[MS0] Hf2TaVS4Se4 (C2/m) (remark: doubtful: it includes the strain energy of another functional's geometry): mixing enthalpy with respect to P2/m HfTaS2Se2 and P2/m HfVS2Se2 = -30.83 meV per atom